Calculated properties

ordered Hf<sub>0.5</sub>Zr<sub>0.5</sub>O<sub>2</sub> (C2/m)
functional: GGA-PBEsol
minimum nearest-neighbour distance for Zr: 2.182 angstrom

ordered Hf<sub>0.5</sub>Zr<sub>0.5</sub>Se<sub>2</sub> (P2<sub>1</sub>/c)
functional: GGA-PBEsol
minimum nearest-neighbour distance for Zr: 2.632 angstrom

zirconium oxide ZrO<sub>2</sub> (C2/m)
functional: GGA-PBEsol
minimum nearest-neighbour distance for Zr: 1.925 angstrom